First-principles data

At the WC level, a neutral Ga vacancy (5-fold site) in SrNiGa3 (I4mm) (25-atom cell) shows a near-Fermi-level density of states (DOS, window half-width ≈ 0.4 eV) of 0.532 states/eV per atom.
At the hybrid DFT (HSE06) level, the neutral V_Ta defect (site 1 of 2) in HfTa3C4 (#65) (32-atom simulation cell) shows a near-Fermi-level density of states (DOS, window half-width ≈ 0.4 eV) of 0.179 states/eV per atom.
At the DFT-PBEsol level, the Sb_Nb defect in Ta4NbCN4 (#156) (1 of 4 replaced) shows a near-Fermi-level density of states (DOS, window half-width ≈ 0.4 eV) of 0.319 states/eV per atom.
According to DFT-PBEsol, Ga substituting for B in Mg2BeRh5B2 (P4/mbm) (1 in 8) has a near-Fermi-level density of states (DOS, window half-width ≈ 0.4 eV) of 0.370 states/eV per atom.
According to BEEF-vdW, the Au_Ag defect in SrAg2Al5 (#71) (1 of 8 replaced) has a near-Fermi-level density of states (DOS, window half-width ≈ 0.4 eV) of 0.300 states/eV per atom.
According to hybrid DFT (HSE06), MgPd2Cu (#12) has a near-Fermi-level density of states (DOS, window half-width ≈ 0.4 eV) of 0.167 states/eV per atom.
At the WC level, La2Pt4Ga3Al (#115) shows a near-Fermi-level density of states (DOS, window half-width ≈ 0.4 eV) of 0.675 states/eV per atom.
According to DFT-PBEsol, the neutral V_Nb defect in NbMo5Pt2 (#115) (32-atom simulation cell) has a near-Fermi-level density of states (DOS, window half-width ≈ 0.4 eV) of 1.012 states/eV per atom.
According to DFT-PBEsol, tetragonal Pt2Si has a near-Fermi-level density of states (DOS, window half-width ≈ 0.4 eV) of 0.268 states/eV per atom.
At the HISS level, HfTi2Ga2 (#127) shows a near-Fermi-level density of states (DOS, window half-width ≈ 0.4 eV) of 0.668 states/eV per atom, a Voigt–Reuss–Hill shear modulus of 99.13 GPa, a Hill Young's modulus EH of 239.6 GPa, an elastic stiffness constant C11 of 274.3 GPa, an elastic stiffness constant C12 of 62.26 GPa and an elastic stiffness constant C13 of 89.51 GPa.
According to DFT-PBEsol, Zn substituting for Ga in YRhGa (Pnma) (1 in 8) has a near-Fermi-level density of states (DOS, window half-width ≈ 0.4 eV) of 0.581 states/eV per atom.
At the r²SCAN+SOC level, the neutral B_i defect in Ti3Te (#223) (32-atom simulation cell) shows a near-Fermi-level density of states (DOS, window half-width ≈ 0.4 eV) of 1.128 states/eV per atom.
At the r²SCAN+SOC level, the Si_Ga defect (site 1 of 3) in Ca3Ga5 (#11) (1 of 20 replaced) shows a near-Fermi-level density of states (DOS, window half-width ≈ 0.4 eV) of 0.265 states/eV per atom.
According to DFT (r2SCAN), Cd substituting for Ge in Fe3Ge (Pm-3m) (1 in 8) has a near-Fermi-level density of states (DOS, window half-width ≈ 0.4 eV) of 0.494 states/eV per atom, a near-EF spin polarization of -6.56 %, a M_tot per cell of 61.59 Bohr magnetons and a largest atomic spin magnetic moment of 2.732 Bohr magnetons.
At the hybrid DFT (HSE06) level, the Ge_Si defect in FeAl3Si2 (#60) (1 of 8 replaced) shows a near-Fermi-level density of states (DOS, window half-width ≈ 0.4 eV) of 0.206 states/eV per atom.
At the DFT (r2SCAN) level, a neutral N interstitial in Zr3TiN4 (Cmmm) (32-atom cell) shows a near-Fermi-level density of states (DOS, window half-width ≈ 0.4 eV) of 0.331 states/eV per atom.